Q: What does transition-state theory on HSE06-D3(BJ)//r2SCAN+rVV10 with a CCSD(T) cluster correction give for the etch step (*Ge)2SiCl2 + HCl(g) → (*Ge)SiCl3 + *GeH (HCl breaking the Si-Ge back bond; once the site has reacted with 1 Cl2; Ge in place of two of the site's Si neighbours) on Si(100)-(2×1), with one Cl on each dimer atom (1.18 nm² cell) (remark: r2SCAN+rVV10 missed its lab check on barriers; a lower path may exist; includes the strain of a crowded layer)?
A: The log10 of the rate of crossing the barrier in s⁻¹ (from the gas at 1 Torr, per free site, 25 °C) is -32.2, the log10 of the rate of crossing the barrier in s⁻¹ (from the gas at 1 Torr, per free site, 250 °C) is -17.3, the log10 of the rate of crossing the barrier in s⁻¹ (from the gas at 1 Torr, per free site, 600 °C) is -9.2, the log10 of the rate constant of crossing the barrier in s⁻¹ (from the adsorbed state, 25 °C) is -25.7 and the log10 of the rate constant of crossing the barrier in s⁻¹ (from the adsorbed state, 250 °C) is -10.0.

Q: What does transition-state theory on RPBE//r2SCAN+rVV10 give for the reaction Ge2H6(g) → GeH3* + GeH3* (dissociative adsorption; GeH3 goes to the Ge atom and GeH3 to the Si atom) at two neighbouring rebonded atoms at a step's foot (bare Si and bare Ge) on otherwise H-passivated Si(001)-2×1 surface with rebonded SB steps (4.73 nm² supercell) (remark: r2SCAN+rVV10 missed its lab check on barriers)?
A: The log10 of the rate of crossing the barrier in s⁻¹ (from the gas at 1 Torr, per free site, 400 °C) is -3.3, the log10 of the rate of crossing the barrier in s⁻¹ (from the gas at 1 Torr, per free site, 600 °C) is -2.2, the log10 of the rate of crossing the barrier in s⁻¹ (from the gas at 1 Torr, per free site, 800 °C) is -1.4 and the log10 of the rate of crossing the barrier in s⁻¹ (from the gas at 1 Torr, per free site, 1000 °C) is -0.8.

Q: What does transition-state theory on HSE06-D3(BJ)//r2SCAN+rVV10 give for the etch step (*Ge)SiI3 + I2(g) → *GeI + SiI4(g) (I2 breaking the last Si-Ge back bond) on slab of Ge(111) whose top-layer atoms are each capped with one H (cell area 1.25 nm²) (remark: r2SCAN+rVV10 missed its lab check on barriers; a lower path may exist)?
A: The log10 of the rate of crossing the barrier in s⁻¹ (from the gas at 1 Torr, per free site, 250 °C) is -9.2, the log10 of the rate of crossing the barrier in s⁻¹ (from the gas at 1 Torr, per free site, 600 °C) is -4.6, the log10 of the rate constant of crossing the barrier in s⁻¹ (from the adsorbed state, 25 °C) is -18.0, the log10 of the rate constant of crossing the barrier in s⁻¹ (from the adsorbed state, 250 °C) is -4.9 and the log10 of the rate constant of crossing the barrier in s⁻¹ (from the adsorbed state, 600 °C) is 2.0.

Task: estimate the transition-state theory on r2SCAN+rVV10 result for the reaction O-AlMeCl* + H2O → O-AlCl(OH)* + CH4 (co-reactant's ligand exchange; following O-H* + AlMe2Cl → O-AlMeCl* + CH4; the grafted Al is bonded to one O and one OH of the surface) on low-cristobalite SiO2(101) with 4.9 single silanol groups per square nanometre (1.63 nm² supercell) (remark: this method missed its lab check on barriers).
Answer: log10 of the rate of crossing the barrier in s⁻¹ (from the gas at 1 Torr, per free site, 300 °C) 1.7, log10 of the rate of crossing the barrier in s⁻¹ (from the gas at 1 Torr, per free site, 400 °C) 1.6, log10 of the rate constant of crossing the barrier in s⁻¹ (from the adsorbed state, 100 °C) -1.4, log10 of the rate constant of crossing the barrier in s⁻¹ (from the adsorbed state, 200 °C) 1.4, log10 of the rate constant of crossing the barrier in s⁻¹ (from the adsorbed state, 300 °C) 3.2 and log10 of the rate constant of crossing the barrier in s⁻¹ (from the adsorbed state, 400 °C) 4.5

Q: What does transition-state theory on HSE06-D3(BJ)//r2SCAN+rVV10 give for the reaction SiCl3CH3(g) → SiCl2CH3* + Cl* (dissociative adsorption) at two neighbouring top atoms (bare C and bare C) on 4H-SiC(000-1) that is otherwise covered with H (0.98 nm² supercell) (remark: r2SCAN+rVV10 missed its lab check on barriers; a spin crossing wasn't calculated)?
A: The log10 of the rate of crossing the barrier in s⁻¹ (from the gas at 1 Torr, per free site, 1100 °C) is -0.6, the log10 of the rate of crossing the barrier in s⁻¹ (from the gas at 1 Torr, per free site, 1350 °C) is -0.2, the log10 of the rate of crossing the barrier in s⁻¹ (from the gas at 1 Torr, per free site, 1600 °C) is 0.1, the log10 of the rate constant of crossing the barrier in s⁻¹ (from the adsorbed state, 1100 °C) is 8.1, the log10 of the rate constant of crossing the barrier in s⁻¹ (from the adsorbed state, 1350 °C) is 8.7 and the log10 of the rate constant of crossing the barrier in s⁻¹ (from the adsorbed state, 1600 °C) is 9.1.

Task: estimate the transition-state theory on r2SCAN+rVV10 result for the reaction GaCl3(g) + H* → GaCl2* + HCl(g) (exchange with a surface group; the molecule's Cl atom bonds to the surface group's H atom, and the rest of the molecule stays on the surface) at a surface Ga atom on H-covered GaN(0001) surface (three out of four top-layer atoms carry H, 1.05 nm² simulation cell) (remark: not checked against measurements; a lower path may exist).
Answer: log10 of the rate of crossing the barrier in s⁻¹ (from the gas at 1 Torr, per free site, 700 °C) 1.7, log10 of the rate of crossing the barrier in s⁻¹ (from the gas at 1 Torr, per free site, 900 °C) 1.8, log10 of the rate of crossing the barrier in s⁻¹ (from the gas at 1 Torr, per free site, 1100 °C) 1.9, log10 of the rate constant of crossing the barrier in s⁻¹ (from the adsorbed state, 700 °C) 5.1, log10 of the rate constant of crossing the barrier in s⁻¹ (from the adsorbed state, 900 °C) 6.5 and log10 of the rate constant of crossing the barrier in s⁻¹ (from the adsorbed state, 1100 °C) 7.5

Q: What does transition-state theory on HSE06-D3(BJ)//r2SCAN+rVV10 give for the etch step CHF3(g) → CHF (on 1 N) + 2 F (each on 1 Si), with the surface's Si-N parted (CHF3 breaking its C-F bond) on bare (0001) surface of β-Si3N4 (cell area 1.50 nm²) (remark: not checked against measurements; the surface is metastable, as it has a lower form)?
A: The log10 of the rate of crossing the barrier in s⁻¹ (from the gas at 1 Torr, per free site, 600 °C) is 4.5, the log10 of the rate constant of crossing the barrier in s⁻¹ (from the start of the path, 25 °C) is 9.2, the log10 of the rate constant of crossing the barrier in s⁻¹ (from the start of the path, 250 °C) is 10.8 and the log10 of the rate constant of crossing the barrier in s⁻¹ (from the start of the path, 600 °C) is 11.6.